First-principles data

Task: estimate the DFT (r2SCAN) result for Co5As2 (P6_3cm).
Answer: nearest-neighbour Co–As distance 2.28 Å

Q: What does DFT (r2SCAN) give for CaC2 (I4/mmm)?
A: The ab-plane hole mass is 2.4 m_0 and the hole effective mass along [001] is 4.0 m_0.

Q: What does DFT (r2SCAN) give for Nb8Fe2PdSb4 (I-42m)?
A: The absolute value of the spin moment μ_S at the Fe site (SOC included) is 2.46 Bohr magnetons.

Task: estimate the DFT (r2SCAN) result for ScZr2Ru (Imm2).
Answer: optical dielectric constant (real part, 633 nm) 2.4 and imaginary permittivity ε″ at 633 nm 26

Task: estimate the DFT (r2SCAN) result for Nb2PdSn (P21/m).
Answer: R(450 nm) 54 %, R(550 nm) 58 %, R(633 nm) 61 % and R(650 nm) 61 %

Task: estimate the r2SCAN+rVV10 result for C8H15AlN4O8P2 (P-1).
Answer: elastic constant C24 4.1 GPa, elastic constant C25 7.9 GPa, elastic constant C26 -11.1 GPa, elastic constant C34 1.3 GPa, elastic constant C35 5.2 GPa and elastic constant C36 1.0 GPa

Task: estimate the DFT (r2SCAN) result for TiMn3 (Cm).
Answer: computed band gap 0.00 eV

Task: estimate the DFT (r2SCAN) result for MgAg5In2 (I4/mmm).
Answer: CIELAB lightness L* 91, a* 1, colour coordinate b* 11 and colour coordinate C* (CIELAB) 12

Task: estimate the DFT (r2SCAN) result for CaCoZnGa2 (P4/mmm).
Answer: bare intraband plasma frequency ħω_p 3.49 eV, lowest principal unscreened plasma frequency 3.25 eV, lowest plasmon energy ħω_pl 12.98 eV, solar absorptivity of the opaque material 53 %, VLT (10 nm film) 22 % and spectral extent of optical hyperbolicity 0.00 eV

Task: estimate the DFT (r2SCAN) result for Rb3CmSb2O6 (P-3m1).
Answer: E(VB) − E(VB−1) in the spin channel of the valence-band maximum 0.19 eV

Task: estimate the DFT (r2SCAN) result for ErFe4Al8 (I4/mmm).
Answer: Er 5d PDOS at E_F (states/eV/Er atom) 0.50, Fe 3d PDOS at E_F (states/eV/Fe atom) 0.86 and Al 3p PDOS at E_F (states/eV/Al atom) 0.18

Q: What does DFT (r2SCAN) give for SrIn2Ga2 (I4/mmm)?
A: The average QTAIM atomic volume of Sr is 21.6 Å^3, the average QTAIM atomic volume of In is 28.7 Å^3 and the average QTAIM atomic volume of Ga is 24.3 Å^3.